DFT results

MS2 predicts that ScInAl2N4 [P2/m] (+2% biaxial strain in the (001) plane) has a theoretical minimum direct band gap of 2.218 eV.